Crystal & System & Method & Remark & q_IAO(N) in the ground state [e] \\
\hline
amorphous Al₂O₃/amorphous InGaZn₄O₇ heterostructure & added N atom (bonded to 2 O at 1.33 to 1.34 Å and 1 Zn at 2.04 Å; 1.6 Å into the amorphous InGaZn4O7 from the interface) at N on O's site with added H (charge +5; spin moment 1 μB; 1.1 Å into the amorphous InGaZn4O7 from the interface) in a stack & HSE & one small model of the interface; includes a wider rearrangement of the stack; atoms move off their sites & -0.02 \\
amorphous Al₂O₃/amorphous InGaZnO₄ heterostructure & added N atom (bonded to 2 O at 1.31 to 1.48 Å with an angle of 108°; 0.4 Å into the amorphous Al2O3 from the interface) at an O vacancy with added N (charge +4; spin moment 1 μB; 0.4 Å into the amorphous Al2O3 from the interface) in a stack & HSE & one small model of the interface; includes a wider rearrangement of the stack; an unsure alignment; atoms move off their sites; the passivant doesn't stay bonded at the defect & 0.14 \\